First-principles data

Sr2CoWO6 (I4/m), (100) surface, 11.0 Å film
functional: r2SCAN
remark: not the ground state
ionization potential: 4.40 eV

CaSn$_3$Se$_4$ (Pm$\bar{3}$m)
functional: r2SCAN
remark: doubtful
ΔH$_{mix}$ relative to SnSe (Fm$\bar{3}$m) and CaSe (Fm$\bar{3}$m): -1.871 meV/atom

Ti5Ge3 (P63/mcm), Li substituting for Ge, 16.7% Li
functional: TPSS
DOS near E$_F$ (about ±0.4 eV): 0.904 states/eV per atom

Ga$_4$Te$_2$SeS, V$_{\mathrm{Ga}}^{0}$ defect (site 5 of 8) in a sheet, 32 atoms per supercell
functional: HSEsol
calculated largest E$_g$ near the Fermi energy: 1.652 eV
calculated energy separation between the highest filled and lowest empty states: 0.190 eV
total magnetization of the cell: 1 μ_B
maximum local spin moment: 0.347 μ_B

Ge$_5$Te$_6$ (C2/m)
functional: BEEF-vdW
DOS near E$_F$ (about ±0.4 eV): 0.526 states/eV per atom

InGaBP$_3$ (010) (Cm), 5.5 Å slab
functional: LDA
remark: doubtful: it includes the strain energy of another functional's geometry
surface energy: 0.95 J/m²

Al$_2$Se$_5$ (C2/m), nanosheet, N = 2 layers
functional: HSE06+D3
calculated smallest direct gap: 2.476 eV

SrPd$_2$Si$_2$ (100) (I4/mmm), 10.7 Å slab
functional: r2SCAN+SOC
work function Φ: 3.76 eV